Simulation summary

* IrCu₁₁ [C2/m]: r²SCAN mean bond length between the Ir site and its 12 nearest neighbours 2.570 angstrom
* Ir₂Pt₂Cu₃ [C2/m]: r²SCAN mean bond length between the Ir site and its 12 nearest neighbours 2.674 angstrom